crystal  case  functional  remark  result
a-InGaZnO4  Ga atom (bonded to 5 O; 3.62 Å from the defect) at an O vacancy (charge +2; the missing O was bonded to 2 In, 1 Ga and 1 Zn; nearest metals In at 2.3 Å, Zn at 2.4 Å, In at 2.5 Å, Ga at 2.8 Å and Zn at 3.3 Å)  LAK on r2SCAN geometries  such values missed their lab check; a learned potential made the glass  ⁷¹Ga quadrupole coupling C_Q (eQV_zz/h) -18.9 MHz
amorphous mixed oxide of indium, gallium and zinc in the atomic proportions 1:3:2  Ga atom (bonded to 4 O at 1.82 to 1.89 Å), quenched sample no. 3, free of defects  r2SCAN with semicore states  such values missed their lab check; a learned potential made the glass  ⁷¹Ga quadrupole coupling C_Q (eQV_zz/h) -19.0 MHz
a-Ga2O3  Ga atom (bonded to 4 O; 3.90 Å from the defect) at an O vacancy (charge 0; the missing O was bonded to 4 Ga; nearest metals Ga at 1.5 Å, Ga at 1.8 Å, Ga at 2.3 Å, Ga at 2.3 Å and Ga at 3.4 Å)  HSE06 on r2SCAN geometries  such values missed their lab check; a learned potential made the glass  ⁷¹Ga quadrupole coupling C_Q (eQV_zz/h) -19.8 MHz
amorphous mixed oxide of indium, gallium and zinc in the atomic proportions 2:2:1  Ga atom (bonded to 4 O; 2.77 Å from the defect) at interstitial H (charge -1; as a hydroxyl; nearest metals In at 2.5 Å, In at 2.7 Å, Ga at 2.8 Å, In at 2.8 Å and In at 2.9 Å)  LAK on r2SCAN geometries  such values missed their lab check; a learned potential made the glass; metals trap two of the electrons, and in HSE06 such forms are almost never as stable as charge +1  ⁷¹Ga quadrupole coupling C_Q (eQV_zz/h) -18.1 MHz
amorphous In-Ga-Zn oxide (In:Ga:Zn = 4:2:3)  Ga atom (with a share of the trapped electrons; neighbours O at 1.85, 1.90 and 1.95 Å; nearest metal In at 2.61 Å; 2.29 Å from the defect) at interstitial H (charge -1; as a hydroxyl; nearest metals Zn at 2.3 Å, Ga at 2.3 Å, Zn at 2.6 Å, Zn at 2.7 Å and In at 2.7 Å)  HSE06 on r2SCAN geometries  such values missed their lab check; a learned potential made the glass; metals trap two of the electrons, and in HSE06 such forms are almost never as stable as charge +1; the sign means little, as η is near 1  ⁷¹Ga quadrupole coupling C_Q (eQV_zz/h) -20.3 MHz; EFG asymmetry parameter η 0.92
amorphous mixed oxide of indium, gallium and zinc in the atomic proportions 3:1:2  Ga atom (bonded to 5 O; 3.03 Å from the defect) at an O vacancy (charge 0; the missing O was bonded to 2 In, 1 Ga and 1 Zn; nearest metals Ga at 1.5 Å, In at 1.9 Å, Zn at 2.0 Å, In at 2.6 Å and Ga at 3.0 Å)  DFT-r2SCAN  such values missed their lab check; a learned potential made the glass  ⁷¹Ga quadrupole coupling C_Q (eQV_zz/h) 11.3 MHz; EFG asymmetry parameter η 0.58
amorphous In-Ga-O with In:Ga = 1:5  Ga atom (bonded to 4 O at 1.83 to 1.97 Å), quenched sample no. 2, free of defects  HSE06 on r2SCAN geometries  such values missed their lab check; a learned potential made the glass  ⁷¹Ga quadrupole coupling C_Q (eQV_zz/h) 19.3 MHz
amorphous mixed oxide of indium, gallium and zinc in the atomic proportions 3:1:1  Ga atom (bonded to 6 O; 4.00 Å from the defect) at an O vacancy holding one H (charge +1; as H on metal; the missing O was bonded to 2 In and 1 Zn; nearest metals In at 1.8 Å, Zn at 1.9 Å, In at 2.1 Å, In at 3.3 Å and Zn at 3.4 Å)  DFT-r2SCAN  such values missed their lab check; a learned potential made the glass; includes a lasting rearrangement of the glass  ⁷¹Ga quadrupole coupling C_Q (eQV_zz/h) -26.0 MHz; EFG asymmetry parameter η 0.05
amorphous In-Ga-O with In:Ga = 1:2  Ga atom (bonded to 4 O; to 5 O without the defect; 2.11 Å from the defect) at an O vacancy (charge +2; the missing O was bonded to 1 In and 2 Ga; nearest metals Ga at 2.1 Å, In at 2.1 Å, Ga at 2.2 Å, Ga at 2.6 Å and Ga at 3.4 Å)  LAK on r2SCAN geometries  such values missed their lab check; a learned potential made the glass; includes a lasting rearrangement of the glass  ⁷¹Ga quadrupole coupling C_Q (eQV_zz/h) 21.2 MHz
amorphous Ga-Zn-O with Ga:Zn = 5:1  Ga atom (bonded to 4 O; 3.35 Å from the defect) at an O vacancy (charge 0; the missing O was bonded to 2 Ga and 1 Zn; nearest metals Ga at 1.6 Å, Ga at 1.8 Å, Zn at 2.5 Å, Ga at 3.0 Å and Ga at 3.3 Å)  DFT-r2SCAN  such values missed their lab check; a learned potential made the glass  ⁷¹Ga quadrupole coupling C_Q (eQV_zz/h) 25.2 MHz; EFG asymmetry parameter η 0.65
amorphous mixed oxide of indium, gallium and zinc in the atomic proportions 5:1:3  Ga atom (with a share of the trapped electrons; neighbours O at 1.85, 1.89 and 1.90 Å; nearest metal In at 2.67 Å; 5.32 Å from the defect) at interstitial H (charge -1; as a hydroxyl; nearest metals Ga at 2.4 Å, In at 2.4 Å, In at 2.7 Å, Ga at 2.9 Å and In at 2.9 Å)  DFT-r2SCAN  such values missed their lab check; a learned potential made the glass; the structure isn't a minimum in HSE06; metals trap two of the electrons, and in HSE06 such forms are almost never as stable as charge +1; includes a lasting rearrangement of the glass  ⁷¹Ga quadrupole coupling C_Q (eQV_zz/h) 22.5 MHz; EFG asymmetry parameter η 0.43
amorphous Ga-Zn-O with Ga:Zn = 1:2  Ga atom (bonded to 4 O at 1.82 to 1.88 Å) (the lower in coupling of 2 such), quenched sample no. 2, free of defects  DFT-r2SCAN  such values missed their lab check; a learned potential made the glass  ⁷¹Ga quadrupole coupling C_Q (eQV_zz/h) 7.6 MHz; EFG asymmetry parameter η 0.62
amorphous In-Ga-O with In:Ga = 1:1  Ga atom (bonded to 4 O; 3.05 Å from the defect) at an O vacancy (charge 0; the missing O was bonded to 1 In and 3 Ga; nearest metals In at 1.5 Å, Ga at 1.6 Å, Ga at 2.7 Å, Ga at 2.7 Å and Ga at 3.1 Å)  HSE06 on r2SCAN geometries  such values missed their lab check; a learned potential made the glass; includes a lasting rearrangement of the glass; the sign means little, as η is near 1  ⁷¹Ga quadrupole coupling C_Q (eQV_zz/h) -14.8 MHz
amorphous mixed oxide of indium, gallium and zinc in the atomic proportions 1:3:6  Ga atom (bonded to 4 O; 3.98 Å from the defect) at an O vacancy holding one H (charge +1; as H on metal; the missing O was bonded to 1 Ga and 3 Zn; nearest metals Zn at 1.7 Å, Zn at 1.9 Å, Zn at 2.2 Å, Ga at 2.9 Å and Zn at 2.9 Å)  DFT-r2SCAN  such values missed their lab check; a learned potential made the glass  ⁷¹Ga quadrupole coupling C_Q (eQV_zz/h) -18.1 MHz; EFG asymmetry parameter η 0.28
amorphous mixed oxide of indium, gallium and zinc in the atomic proportions 3:2:1  Ga atom (bonded to 4 O at 1.81 to 1.87 Å), quenched sample no. 1, free of defects  r2SCAN with semicore states  such values missed their lab check; a learned potential made the glass  ⁷¹Ga quadrupole coupling C_Q (eQV_zz/h) -16.9 MHz
amorphous Ga-Zn-O with Ga:Zn = 2:1  Ga atom (with a share of the trapped electrons; neighbours O at 1.84, 1.88 and 2.00 Å; nearest metal Zn at 2.49 Å; 2.49 Å from the defect) at interstitial H (charge -1; as a hydroxyl; nearest metals Ga at 2.5 Å, Ga at 2.5 Å, Zn at 2.6 Å, Zn at 2.7 Å and Ga at 3.1 Å)  DFT-r2SCAN  such values missed their lab check; a learned potential made the glass; metals trap two of the electrons, and in HSE06 such forms are almost never as stable as charge +1; includes a lasting rearrangement of the glass  ⁷¹Ga quadrupole coupling C_Q (eQV_zz/h) 22.7 MHz; EFG asymmetry parameter η 0.37